With HSE06 hybrid DFT, we obtain for trigonal KDy(SO4)2 in P-3m1, No. 164 (remark: 4f levels left out) a calculated band gap of 7.20 eV.

Calculations on orthorhombic BaSi6N8 in Imm2, No. 44 with HSE06 hybrid DFT yield a calculated band gap of 4.52 eV.

With HSE06 hybrid DFT, we obtain for cubic Ba2YAsO6 in Fm-3m, No. 225 a calculated band gap of 5.37 eV.

Calculations on Pd3BrCl5 in P-1 with HSE06 hybrid DFT yield a calculated band gap of 2.03 eV.

With r2SCANh, we obtain for LuBiO3 in R3c a calculated band gap of 4.25 eV.

Calculations on tetragonal NaMnAs in P4/nmm, No. 129 with HSE06 hybrid DFT yield a calculated band gap of 1.61 eV.

With r2SCAN+rVV10, we obtain for NaLiInGaTe4 in I-4 a calculated band gap of 1.91 eV.

Calculations on orthorhombic CrSeCl in Pnma, No. 62 with GGA-PBE yield a calculated band gap of 1.14 eV.

Calculations on rhombohedral YInS2 in R-3m, No. 166 with HSEsol yield a calculated band gap of 1.39 eV.

Calculations on trigonal SrCa2P2 in P-3m1, No. 164 with r2SCANh yield a calculated band gap of 2.47 eV.

With r2SCAN meta-GGA, we obtain for rhombohedral La2Ni14Si3 in R-3m, No. 166 a calculated band gap of 0.00 eV.

With r2SCAN meta-GGA, we obtain for tetragonal CoOs3Ir6 in P4/nmm, No. 129 a calculated band gap of 0.00 eV.

With DD-r2SCANH with spin-orbit coupling, we obtain for trigonal PbGaTaO6 in P312, No. 149 a calculated band gap of 3.32 eV.

With HSE06 hybrid DFT, we obtain for cubic NaBa4B3N6 in Im-3m, No. 229 a calculated band gap of 3.21 eV.

With HSE06 hybrid DFT, we obtain for KBa2ScTe4 in Cmmm a calculated band gap of 1.93 eV.

Calculations on orthorhombic Cs2SnI2Cl2 in Fmm2, No. 42 with HSE06 hybrid DFT yield a calculated band gap of 2.12 eV. In the lab, Cs2SnI2Cl2 (I4/mmm) shows an optical gap of 2.62 eV (powder, diffuse reflectance).

Calculations on monoclinic TlAsS2 in P21, No. 4 with r2SCAN+rVV10 yield a calculated band gap of 1.49 eV. In the lab, TlAsS2 (lorandite, P21/c) shows a band gap of 1.8 eV.

With HSE06 hybrid DFT, we obtain for orthorhombic CsKNiAs2 in Cmcm, No. 63 a calculated band gap of 1.42 eV.

With HSE06 hybrid DFT, we obtain for hexagonal SrHSeI in P63mc, No. 186 a calculated band gap of 4.38 eV.

Calculations on hexagonal MnNb3S6 in P6322, No. 182 with GGA-PBE yield a calculated band gap of 0.00 eV. As measured, it has a band gap of 0 eV (metallic, no gap).

Calculations on monoclinic CuNiTe2O8 in P21/c, No. 14 with HSE06 hybrid DFT yield a calculated band gap of 2.66 eV.

Calculations on RbF2 in I4/mmm with DD-r2SCANH with spin-orbit coupling yield a calculated band gap of 4.53 eV.

Calculations on monoclinic Mn3Fe2O2F8 in P21, No. 4 with r2SCAN+U yield a calculated band gap of 1.70 eV.

With HSE06 hybrid DFT, we obtain for rhombohedral TlSmTe2 in R-3m, No. 166 (remark: 4f levels left out) a calculated band gap of 0.94 eV.